* Br₆GeRbSb (P312), ε_[0001] = +1%, uniaxial: optB88-vdW (remark: doubtful: it relaxed to a cell whose proportions differ from the given one's by over 8%) E_strain 0.104 meV per atom, tension-positive uniaxial stress 0.092 GPa
* Bi2Te3-type indium(III) telluride, ε_[0001] = +2.4%, uniaxial: r2SCAN+D3(BJ) density of states N(E) averaged over approximately E_F ± 0.2 eV 0.274 states/eV per atom, E_strain 1.315 meV per atom, tension-positive uniaxial stress 0.546 GPa